Calculated properties

Compound & Space group & Theory & Remark & Highest phonon wavenumber at q = 0 (without LO–TO splitting) [1/cm] & lab value \\
\hline
PbTiO3 & Amm2 & CHGNet 0.3.0 (machine-learned potential) & without LO-TO splitting & 533 & PbTiO3 (tetragonal, P4mm): highest zone-centre phonon = 794 cm⁻¹ (single crystal, A1(LO3) mode, Raman) \\